r2SCAN meta-GGA run on Tm10AsS11 (space group C2/m) finished: density ρ = 7.22 g/cm3, formation energy with respect to competing phases = 37 meV per atom, DOS at EF = 0.27 per eV per atom
r2SCAN meta-GGA run on intermetallic V6CoGa (space group P-4m2) finished: magnetic moment per atom = 0.01 μB per atom
r2SCAN meta-GGA run on calcium nickel silicide (CaNi2Si2) (space group I4/mmm), (001) facet, spin-unpolarized finished: workfunction = 2.30 eV
r2SCAN+rVV10 run on Au2MoO4 (space group C222) finished: bulk modulus = 49 GPa
r2SCAN meta-GGA run on sodium lutetium magnesium sulfide (NaLuMg6S8) (space group R-3m), temperature: 300 finished: largest principal value of the r2SCAN BTE lattice thermal conductivity tensor at room temperature = 12.13 W m-1 K-1, mean κ_lat at room temperature with no phonon–isotope scattering (r2SCAN phonon BTE) = 9.08 W m-1 K-1, proportion of heat-carrying phonon scattering due to four-phonon interactions in an r2SCAN BTE calculation at room temperature = 15.2 %, phonon mean free path at 50% cumulative lattice thermal conductivity at room temperature (BTE, r2SCAN) = 27.8 nm, aa component of the lattice thermal conductivity tensor at room temperature (BTE with r2SCAN force constants) = 12.13 W m-1 K-1, BTE-calculated b-direction phonon thermal conductivity κph at room temperature in r2SCAN = 12.13 W m-1 K-1
Boltzmann equation in r2SCAN run on Cu2InBSe4 (space group I-4) finished: off-diagonal share of κ_lat at room temperature with the r2SCAN meta-GGA = 4.00 %, r2SCAN Boltzmann-transport lattice thermal conductivity anisotropy (highest/lowest direction) at room temperature = 1.03, smallest eigenvalue of the κL tensor at room temperature (r2SCAN-BTE) = 3.23 W m-1 K-1, r2SCAN average phonon linewidth-to-frequency ratio at room temperature = 3.1 %, mean κ_lat at room temperature obtained by solving the phonon Boltzmann equation with r2SCAN force constants = 3.30 W m-1 K-1
r2SCAN meta-GGA run on ScTi4C4O (space group I4/mmm) finished: density ρ = 4.80 g/cm3, formation energy with respect to competing phases = -7 meV per atom, cohesion energy = 7.07 eV/atom, DOS at EF = 0.18 per eV per atom
DD-RSH-CAM with spin-orbit coupling run on K6MgBr8 (space group Fm-3m) finished: offset of the lowest direct gap above the band gap calculated with DD-RSH-CAM = 0.00 eV
r2SCAN+rVV10 run on aluminum antimonide (space group Cm), (010) facet finished: surface energy γ = 0.80 J/m^2
r2SCAN meta-GGA run on manganese nickel silicide (MnNiSi4) (space group P4/mmm) finished: density ρ = 4.67 g/cm3, cohesion energy = 4.64 eV/atom, DOS at EF = 0.222 per eV per atom
r2SCAN, Reuss's bound at 300 K run on intermetallic ScTiCoZn (space group F-43m) finished: Reuss bulk modulus KR at room temperature (r2SCAN) = 104.6 GPa
r2SCANh run on KBi(IO3)3(OH) (space group P-1) finished: formation energy per atom = -0.72 eV/atom
r2SCAN+rVV10 run on Pa3C (space group Immm), (011) surface finished: surface energy γ = 1.80 J/m^2
r2SCAN+rVV10 run on thallium silver aluminum fluoride (TlAgAlF7) (space group Imma) finished: electron DOS mass = 0.68 mₑ, hole density-of-states effective mass = 12.96 mₑ, minimum interband spacing to the next-higher band over near-edge electron states = 2.06 eV, smallest principal value of the conduction-band effective mass tensor = 0.64 mₑ, m*e along the heaviest axis = 0.80 mₑ, absolute CBM offset between spin channels = 0.00 eV
r2SCAN meta-GGA run on lithium hafnium cadmium boride (LiHfCdB3) (space group P-3m1) finished: bulk modulus = 82 GPa
r2SCAN meta-GGA run on yttrium gallium nitride (Y4Ga2N) (space group I4/mmm) finished: ρ(300 K) for 8 nm × 8 nm wire (r2SCAN, SOC-corrected where applicable) = 104.3 μΩ·cm, electron transport relaxation time τtr at room temperature (Drude model, r2SCAN, incl. any SOC correction) = 12.7 fs, electron-phonon resistivity at 77 K in the Ziman approximation = 15.16 μΩ·cm, plasma frequency (r2SCAN, with any SOC correction) = 2.23 eV, (1/ρ)(dρ/dT) of the phonon-limited resistivity at room temperature in r2SCAN with any SOC correction = 0.351 % per K, ρ_max/ρ_min over directions (r2SCAN, SOC-corrected where applicable) = 1.59